Simulation summary

DFT (r2SCAN) gives a VOF(001) slab (P4_12_12, tetragonal) (7.6 Å thick film) a largest on-site spin moment of 1.737 μ_B.
vdW-DF2 gives Ruddlesden-Popper SrSm2Al2O7 a largest on-site spin moment of 4.995 μ_B.
DFT (PBEsol) gives Pd substituting for Cu in CuSiO3 (Pmma) (1 in 6) (remark: not the ground state; doubtful) a largest on-site spin moment of 0.705 μ_B.
optB88-vdW gives Mn2SCl2 (C2/m, monoclinic) a largest on-site spin moment of 4.265 μ_B.
DFT (PBEsol) predicts that a BaAgCrTe3(010) slab (P2_1/m, monoclinic) (8.5 Å thick film) has a largest on-site spin moment of 3.119 μ_B.
r2SCAN+rVV10 predicts that MnAt2 (C2/m, monoclinic) has a largest on-site spin moment of 4.634 μ_B.
r2SCAN+rVV10 gives MnHfF6 (R-3) (remark: doubtful: it relaxed to a cell whose proportions differ from the given one's by over 8%) a largest on-site spin moment of 4.433 μ_B.
DFT (PBEsol) gives the (100) surface of NdRh2B2C (I4/mmm) (3.8 Å film) a largest on-site spin moment of 3.061 μ_B.